Task: estimate the HSE06 on r2SCAN geometries result for an O atom (bonded to 1 Ga and 3 Zn at 1.88 to 2.14 Å) in low-density amorphous structure of InGaZnO4 at 5.24 grams per cubic centimetre (melt-quench model no. 8, without defects) (remark: such values missed their lab check; a learned potential made the glass).
Answer: C_Q(¹⁷O) 2.16 MHz